| Crystal | Space group | Functional | Remark | Highest phonon wavenumber at q = 0 (without LO–TO splitting) [cm-1] |
|---|---|---|---|---|
| HfZrN | No. 156 | PET-OMat-S (machine-learned potential) | without LO-TO splitting | 478 |
| ScCoBN | No. 129 | PET-OMat-S (machine-learned potential) | without LO-TO splitting | 999 |
| Co5GeSi4 | P4/m | PET-OMat-S (machine-learned potential) | without LO-TO splitting | 365 |
| KTlSe3 | No. 36 | PBEsol | without LO-TO splitting | 226 |
| Y3NiIn3Sn2 | No. 189 | PBEsol | without LO-TO splitting | 184 |
| TaMo2 | No. 123 | EAM (force field) | without LO-TO splitting | 219 |
| Cu2SiO3 | No. 36 | SevenNet-0 (machine-learned potential) | without LO-TO splitting | 1042 |
| Y2IrSi2 | No. 12 | PET-OMAD-S (machine-learned potential) | without LO-TO splitting | 371 |
| HfCoNiGa | No. 216 | PBEsol | without LO-TO splitting | 206 |
| IrIn2BiO8 | Cmmm | PBEsol | not the ground state; without LO-TO splitting | 726 |
| TaNi | No. 129 | MACE-MPA-0 (machine-learned potential) | without LO-TO splitting | 152 |
| Ta3V3Rh2 | No. 155 | PBEsol | without LO-TO splitting | 337 |